Within DFT (r2SCAN), Sr$_{3}$MoO$_{6}$ (strontium molybdenum oxide) (R$\bar{3}$) is found to have an electron effective mass for density of states calculations of 4.0 mₑ, an effective density of states in the conduction band at 300 K of 2e+20 cm^-3, a ΔE to next CB of 0.08 eV, a m$_{h}$ of 5.9 mₑ, a m$_{dh}$* of 15 mₑ and an effective density of states at the valence band edge at 300 K of 1.4e+21 cm^-3.
Within DFT (r2SCAN), K$_{4}$Zr$_{5}$O$_{12}$ (potassium zirconium oxide) (P$\bar{3}$m1) is found to have an electron effective mass for density of states calculations of 1.6 mₑ, an effective density of states in the conduction band at 300 K of 4.9e+19 cm^-3, a ΔE to next CB of 0.52 eV, a m$_{h}$ of 2.3 mₑ, a m$_{dh}$* of 2.7 mₑ and an effective density of states at the valence band edge at 300 K of 1.1e+20 cm^-3.
Within r2SCAN+rVV10, CuLa$_{3}$GeSe$_{7}$ (P6$_{3}$) is found to have an electron effective mass for density of states calculations of 1.1 mₑ, an effective density of states in the conduction band at 300 K of 2.7e+19 cm^-3, a ΔE to next CB of 0.35 eV, a m$_{h}$ of 1.4 mₑ, a m$_{dh}$* of 2.1 mₑ and an effective density of states at the valence band edge at 300 K of 7.6e+19 cm^-3.
Within r2SCAN+U, K$_{2}$Fe$_{2}$O$_{9}$As$_{2}$ (Pnma) is found to have an electron effective mass for density of states calculations of 4.7 mₑ, an effective density of states in the conduction band at 300 K of 2.5e+20 cm^-3, an energy distance to the next-lowest conduction band with the same spin orientation of 0.07 eV, a m$_{h}$ of 2.7 mₑ, a m$_{dh}$* of 3.4 mₑ and an effective density of states at the valence band edge at 300 K of 1.6e+20 cm^-3.
Na$_{2}$CaMnBr$_{6}$ (sodium calcium manganese bromide) (R3) was studied in r2SCAN+U+rVV10, where its electron effective mass for density of states calculations equals 17 mₑ, its effective density of states in the conduction band at 300 K equals 1.7e+21 cm^-3, its energy distance to the next-lowest conduction band with the same spin orientation equals 0.02 eV, its m$_{h}$ equals 27 mₑ, its m$_{dh}$* equals 22 mₑ and its effective density of states at the valence band edge at 300 K equals 2.6e+21 cm^-3.
Within r2SCAN+rVV10, antifluorite dirubidium oxide is found to have an electron effective mass for density of states calculations of 0.36 mₑ, an effective density of states in the conduction band at 300 K of 5.5e+18 cm^-3, a ΔE to next CB of 3.11 eV, a m$_{h}$ of 4.1 mₑ, a m$_{dh}$* of 14 mₑ and an effective density of states at the valence band edge at 300 K of 1.3e+21 cm^-3.
Within r2SCAN+rVV10, K2Tl3InCl6 (C2/m) is found to have an electron effective mass for density of states calculations of 0.93 mₑ, an effective density of states in the conduction band at 300 K of 2.2e+19 cm^-3, a ΔE to next CB of 0.36 eV, a m$_{h}$ of 0.66 mₑ, a m$_{dh}$* of 1.9 mₑ and an effective density of states at the valence band edge at 300 K of 6.5e+19 cm^-3.
Within r2SCAN+rVV10, C$_{14}$H$_{10}$F$_{6}$N$_{6}$ (C2/c) is found to have an electron effective mass for density of states calculations of 5.6 mₑ, an effective density of states in the conduction band at 300 K of 3.3e+20 cm^-3, a ΔE to next CB of 0.03 eV, a m$_{h}$ of 3.8 mₑ, a m$_{dh}$* of 5.3 mₑ and an effective density of states at the valence band edge at 300 K of 3.1e+20 cm^-3.